Calculated properties

Q: What does r²SCAN+rVV10 give for the band of the Mo-O stretch of O bonded to Mo and Si (mixed with the Si-O stretch of O bonded to Mo and Si; one mode per cell) at the reacting site after the step O-MoCl4* + AlMe3 → O-MoMeCl3* + AlMe2Cl (earlier: MoCl5 binds at O-H and loses Cl as HCl) on OH-terminated α-cristobalite SiO₂(101) with 4.9 single Si-OH groups per nm² (1.6 nm² cell) (remark: the product may have lower forms)?
A: The mean length of the stretching bonds is 1.797 Å, the Cartesian force constant between the bond's two atoms (along the bond) is 28.6 eV/Å² and the share of the named motion in the band is 51 %.